According to harmonic transition-state theory on r2SCAN+rVV10//rev-vdW-DF2, HI(ads) → H(ads) + I(ads) over Ru(0001) at 9.8 nm⁻² CO precoverage (surface cell area 1.02 nm²) (remark: the same calculation in rev-vdW-DF2 missed its lab check on clean surfaces' barriers; any barrier to entering the layer is left out; the saddle is mainly another motion than the bond's breaking) has a log10(reaction probability per collision from the gas) at 300 °C, site blocking by the layer ignored of 0.0. At the harmonic transition-state theory on r2SCAN+rVV10//rev-vdW-DF2 level, the reaction Ir(CH2CHCH2)3* → Ir(CH2CHCH2)2* + CH2CHCH2* on Ir(211) precovered with 7.7 CO per nm² (1.82 nm² cell) (remark: the same calculation in rev-vdW-DF2 missed its lab check on clean surfaces' barriers; any barrier to entering the layer is left out; may be too fast, as any rise to the separated fragments isn't counted) shows a log10(reaction probability per collision from the gas) at 300 °C, site blocking by the layer ignored of 0.0. According to harmonic transition-state theory on RPBE//rev-vdW-DF2, MoO$_2$Cl$_2$* → MoO$_2$Cl* + Cl* on Mo(110) already carrying 7.1 × 10¹⁴ CO/cm² (surface cell area 1.12 nm²) (remark: may be too fast, as any rise to the separated fragments isn't counted) has a log10(reaction probability per collision from the gas) at 300 °C, site blocking by the layer ignored of 0.0.